Simulation summary

[PBE] dipalladium silicide (P31m), neutral point defect V_Si (site 2 of 2), 27-atom supercell, Si-rich conditions (remark: doubtful: it includes the strain energy of another functional's geometry): defect formation energy = 2.12 eV
[PBE] ordered Ga0.5Al0.5P0.5Sb0.5 (P3m1) (remark: without LO-TO splitting): highest-frequency Γ mode without LO–TO splitting = 405 1/cm
[PBEsol] Pb2GeSiO8 (Pmmm): calculated E_g = 0.00 eV
[r²SCAN] LaRh2As2 (P4/nmm), (100) surface, 6.5 Å film (remark: doubtful: it includes the strain energy of another functional's geometry): surface energy per unit area = 1.10 J/m^2